Calculated properties

Task: estimate the r²SCAN+rVV10 result for Al0.75Sc0.25N:Mg,O (layered hexagonal, planarity enforced, Mg = 2.08% of cations, O = 2.08% of anions) (stress-free, Al35Sc12MgN47O SQS supercell, one configuration) (remark: not checked against measurements).
Answer: lattice constant a 3.397 Å and lattice constant c 4.252 Å

Q: What does LDA give for the polar Pca2₁ phase of HfO2 with 6.25 cat.% Gd and 6.25 cat.% Nb (stress-free, Hf28Gd2Nb2O64 SQS supercell, one configuration) (remark: not checked against measurements)?
A: The lattice constant a is 5.193 Å, the lattice constant b is 4.996 Å and the lattice constant c is 5.014 Å.

Q: What does LDA give for a perovskite cell of 8 SrZrO3 units with 6 of its strontium atoms replaced by barium (single SQS, zero stress, space group P21/m, pseudocubic axes a ≤ b ≤ c) (remark: not checked against measurements)?
A: The lattice constant a is 4.111 Å, the lattice constant b is 4.115 Å, the lattice constant c is 4.150 Å, the volume per formula unit is 70.19 Å³, the mean bond angle at the anions that join octahedra is 165.6 degrees and the largest deviation of a cell angle from 90° is 0.2 degrees.

Task: estimate the r2SCAN result for Sr and Zr co-doped wurtzite AlN (8.33% and 8.33% of cation sites, respectively) (stress-free, Al40Sr4Zr4N48 SQS supercell, one configuration) (remark: not checked against measurements).
Answer: lattice constant a 3.223 Å and lattice constant c 5.102 Å

Task: estimate the PBEsol result for La-doped wurtzite Al0.67Sc0.33N with La on 8.33% of cation sites ((0001) film, ε_xx = ε_yy = +3%, single SQS cell (Al28Sc16La4N48)) (remark: not checked against measurements).
Answer: lattice constant a 3.433 Å and lattice constant c 4.862 Å

Q: What does r²SCAN+rVV10 give for (La, Al) co-substituted perovskite SrTiO3 (1 La on Sr sites and 1 Al on Ti sites per 4 formula units) (lowest arrangement found, (111) film at +2% biaxial strain, space group P1, pseudocubic axes a ≤ b ≤ c) (remark: not checked against measurements; for one orientation of the dopants)?
A: The lattice constant a is 3.896 Å, the lattice constant b is 3.899 Å, the lattice constant c is 3.912 Å, the volume per formula unit is 59.38 Å³, the mean bond angle at the anions that join octahedra is 170.2 degrees and the largest deviation of a cell angle from 90° is 1.3 degrees.

Task: estimate the PBEsol result for (Y, Al) co-substituted perovskite SrTiO3 (4 Y on Sr sites and 4 Al on Ti sites per 8 formula units) (one special quasirandom structure, stress-free, space group P1, pseudo-cubic axes ordered a ≤ b ≤ c) (remark: not checked against measurements).
Answer: lattice constant a 3.776 Å, lattice constant b 3.793 Å, lattice constant c 3.803 Å, volume per formula unit 54.47 Å³, mean bond angle at the anions that join octahedra 158.2 degrees and largest deviation of a cell angle from 90° 0.6 degrees

Task: estimate the LDA result for rutile TiO2 with 2 Al for Ti and 2 Cl for O in 8 formula units (lowest arrangement found, stress-free, space group Cm, the ideal rutile cell's axes a ≤ b) (remark: not checked against measurements).
Answer: lattice constant a 4.756 Å, lattice constant b 4.756 Å, lattice constant c 2.933 Å, volume per formula unit 32.86 Å³ and largest deviation of a cell angle from 90° 7.9 degrees